DFT results

[r2SCAN+rVV10] Ta adatom on a free-standing 1T-PtS2 monolayer containing a single top-layer S vacancy, at the highest point of the minimum-energy path through the sheet: deformation energy, E_def, of the 2D sheet = 1.45 eV
[r2SCAN+rVV10] individual Rh atom on a free-standing graphene membrane with one C vacancy, its 3 undercoordinated neighbours replaced by N, at the highest point of the minimum-energy path through the sheet: deformation energy, E_def, of the 2D sheet = 4.24 eV
[r2SCAN+rVV10] single Mo adatom on free-standing pristine monolayer 1H-MoS2 under 4% biaxial tensile strain, at the highest point of the minimum-energy path through the sheet: deformation energy, E_def, of the 2D sheet = 6.31 eV
[r2SCAN+rVV10] one Cd atom on free-standing monolayer 1T-PtSe2 with one Se vacancy in the upper face, at the transition state for passing through: deformation energy, E_def, of the 2D sheet = 4.85 eV
[r2SCAN+rVV10] one K atom on a free-standing 1H-WS2 monolayer with an S tetravacancy, two adjacent sites vacant in both the top and bottom faces, at the highest point of the minimum-energy path through the sheet: deformation energy, E_def, of the 2D sheet = 3.28 eV
[r2SCAN+rVV10] single Rh atom on freestanding monolayer 1H-MoS2 with an O_S substitutional defect in the upper face, at the highest point of the minimum-energy path through the sheet: deformation energy, E_def, of the 2D sheet = 6.98 eV
[r2SCAN+rVV10] one Sn atom on free-standing pristine monolayer 1H-MoSe2, at the transition state for passing through: deformation energy, E_def, of the 2D sheet = 7.05 eV
[r2SCAN+rVV10] one lithium atom on an unsupported, defect-free monolayer of GaSe, at the highest point of the minimum-energy path through the sheet: deformation energy, E_def, of the 2D sheet = 1.23 eV
[r2SCAN+rVV10] single Ni adatom on a free-standing pristine 1H-WSe2 monolayer, at the highest point of the minimum-energy path through the sheet: deformation energy, E_def, of the 2D sheet = 2.38 eV
[r2SCAN+rVV10] one W atom on free-standing monolayer h-BN with a divacancy, at the transition state for passing through: deformation energy, E_def, of the 2D sheet = 2.19 eV
[r2SCAN+rVV10] lone tin atom on a free-standing one-layer 1T-TiS2 membrane with two S vacancies, one in each face and as near each other as possible, at the highest point of the minimum-energy path through the sheet: deformation energy, E_def, of the 2D sheet = 1.98 eV
[r2SCAN+rVV10] Y adatom on a free-standing h-BN monolayer with a 21.8° 5-7 grain boundary with B-B bonds, at the highest point of the minimum-energy path through the sheet: deformation energy, E_def, of the 2D sheet = 11.48 eV
[r2SCAN+rVV10] single W atom on freestanding 1H-WS2 monolayer with two adjacent S vacancies in the top S layer, at the highest point of the minimum-energy path through the sheet: deformation energy, E_def, of the 2D sheet = 5.68 eV
[r2SCAN+rVV10] one Ta atom on free-standing monolayer 1H-MoSe2 with a vacancy of one Mo and all its six Se neighbours, at the transition state for passing through: deformation energy, E_def, of the 2D sheet = 1.57 eV
[r2SCAN+rVV10] one Co atom on free-standing pristine monolayer 1H-WSe2, at 4% biaxial tension, at the transition state for passing through: deformation energy, E_def, of the 2D sheet = 2.27 eV
[r2SCAN+rVV10] single Fe adatom on a free-standing pristine 1H-MoSe2 monolayer, at the highest point of the minimum-energy path through the sheet: deformation energy, E_def, of the 2D sheet = 3.44 eV
[r2SCAN+rVV10] Ir adatom on a free-standing 1T-SnS2 monolayer containing a single top-layer S vacancy, at the highest point of the minimum-energy path through the sheet: deformation energy, E_def, of the 2D sheet = 3.61 eV
[r2SCAN+rVV10] single Pt adatom on a free-standing pristine 1H-MoSe2 monolayer, at the highest point of the minimum-energy path through the sheet (remark: the top is a crossing of two electronic states): deformation energy, E_def, of the 2D sheet = 5.61 eV
[r2SCAN+rVV10] single Mg atom on freestanding monolayer h-BN with one N vacancy, at the highest point of the minimum-energy path through the sheet: deformation energy, E_def, of the 2D sheet = 6.66 eV